Crystal; Space group; Case; Functional; Remark; Result
Ga3Al2As5; C2/m; -; DFT (r2SCAN); -; average distance from Ga to its 6 nearest neighbors 2.675 angstrom
BaBi4O6Br2; I4/mmm; point defect N(O) (next to 2 Bi), 1 in 12; rVV10; -; density of electronic states g(E) within roughly 0.4 eV on either side of the Fermi level 0.232 states/eV per atom
Mg3TiRh4(11-20); R-3m; 6.5 Å film; hybrid DFT (HSE06); -; calculated bandgap energy 0.00 eV
InAl4As3Sb2; Cm; (010) surface, 6.3 Å film; BLYP+D3; -; calculated minimum vertical band gap 0.620 eV
GeC2N4; Pn-3m; -; DFT-PBEsol; -; average volume per atom 23.2 A^3/atom
Cs2Lu2Bi2S; I4/mmm; point defect Va(Cs)[0], 35-atom cell, from the pure elements; rev-vdW-DF2; doubtful: it includes the strain energy of another functional's geometry; formation enthalpy 1.79 eV
Sr2Ag2TeSBr2; Imma; -; DFT (r2SCAN); -; average volume per atom 26.9 A^3/atom
9R lithium metal; R-3m; -; r2SCAN+D4; -; "density of electronic states g(E) within roughly 0.2 eV on either side of the Fermi level 0.455 states/eV per atom; average vF 8.384 10⁵ m/s"
Sb2SnSe5; P1; point defect Se(Sb)[0] (site 1 of 2), 32-atom cell; r2SCAN+D3(BJ); -; "mean radial shift ⟨Δr⟩ of the defect's first neighbours (negative if inward) 0.185 angstrom; maximum host-atom displacement 1.000 angstrom"
BaInAuGe2; I4mm; neutral Au vacancy, 25-atom cell, from the pure elements; PET-MAD-S 1.6 (machine-learned potential); -; formation enthalpy 1.62 eV
Ti4GaC2S(11-20); P-6m2; 6.2 Å film; hybrid DFT (HSE06); doubtful: it includes the strain energy of another functional's geometry; surface energy per unit area 2.46 J/m^2
Pt2AgSn4; R-3m; neutral Ag-on-Pt antisite, 28-atom cell; EV93; -; density of electronic states g(E) within roughly 0.4 eV on either side of the Fermi level 0.359 states/eV per atom